First-principles data

Within MS2, the zirconium titanium niobium nitride ZrTiNb₂N₄ (R3m, No. 160) (+1% biaxial strain parallel to (0001)) is found to have a density of states within about 0.2 eV of the Fermi energy of 0.395 states/eV per atom.
SiC (silicon carbide) (Pmma, No. 51) was studied in DFT-PBEsol, where its density of states within about 0.2 eV of the Fermi energy equals 0.142 states/eV per atom.
Within RPBE, Ba2ZrSnSe6 (P4/mmm) is found to have a density of states within about 0.2 eV of the Fermi energy of 0.387 states/eV per atom.
Within DFT-r2SCAN, the palladium thallium arsenide Pd₅TlAs (P4/mmm, No. 123) is found to have a density of states within about 0.2 eV of the Fermi energy of 0.155 states/eV per atom.
ZnSe (zinc(II) selenide) (Fm3̄m, No. 225) was studied in DFT-PBEsol, where its density of states within about 0.2 eV of the Fermi energy equals 0.220 states/eV per atom, its mean Fermi velocity ⟨v_F⟩ equals 4.815 10⁵ m/s and its energy difference ΔE with respect to the zincblende phase equals 156.2 meV per atom.
Co₂NiAl intermetallic (Fm3̄m, No. 225) (P = 6 GPa) was studied in DFT-PBE, where its density of states within about 0.2 eV of the Fermi energy equals 0.819 states/eV per atom, its mean Fermi velocity ⟨v_F⟩ equals 2.303 10⁵ m/s, its spin polarisation of the electronic states near the Fermi level equals -45.58 % and its largest on-site spin moment equals 0.982 Bohr magnetons.
Within DFT-PBE, the platinum palladium silicide PtPdSi (P6̄2m, No. 189) (-1% biaxial strain parallel to (0001)) is found to have a density of states within about 0.2 eV of the Fermi energy of 0.194 states/eV per atom, a strain energy per atom of 1.951 meV per atom and an average in-plane stress (σ_xx + σ_yy)/2 (tensile > 0) of -2.256 GPa.
rock-salt ZrN (Fm-3m) (+1% biaxial strain in the (001) plane) was studied in DFT (LDA), where its density of states within about 0.2 eV of the Fermi energy equals 0.325 states/eV per atom, its mean Fermi velocity ⟨v_F⟩ equals 10.36 10⁵ m/s, its strain energy per atom equals 4.795 meV per atom and its average in-plane stress (σ_xx + σ_yy)/2 (tensile > 0) equals 6.403 GPa.